Simulation summary

We ran ωB97M-V/C-PCM//B3LYP-D4 with no outer waters on the aqueous-phase ligand substitution step [Ni(H2O)6]²⁺ + CH5N ⇄ [Ni(CH5N)(H2O)5]²⁺ + H2O (ligand, in any protonation state: methylamine) (remark: the same calculation in ωB97M-V/SMD missed its lab check) and found that its log10 of the binding constant at 25 °C is 6.1.